SCAN predicts that Tl₂SCl₄Br₂ in I4/mmm (remark: doubtful: it includes the strain energy of another functional's geometry) has an E_form of -0.63 eV/atom.

GGA-PBEsol gives Ni₃Ag₂CuSn₂ in Pm an E_form of -0.01 eV/atom.

r²SCAN+D4 predicts that C₁₆H₁₁ISe in P1 has an E_form of 0.01 eV/atom.

SevenNet-l3i5+D3(BJ) (machine-learned potential) gives Sn₂H₇N₃O₂ in P1̄ an E_form of -0.05 eV/atom.

r2SCAN meta-GGA gives ScZr2Rh4Zn in R-3m an E_form of -0.90 eV/atom.

rVV10 predicts that TaNbPt₂Se₆Te₂ in P3m1 has an E_form of -0.42 eV/atom.

OFR2 predicts that Zr₃TaCr₈ in R3m (remark: doubtful: it includes the strain energy of another functional's geometry) has an E_form of -0.01 eV/atom.

GGA-PBEsol predicts that MnNi4Au in P-1 (remark: not the ground state) has an E_form of 0.02 eV/atom.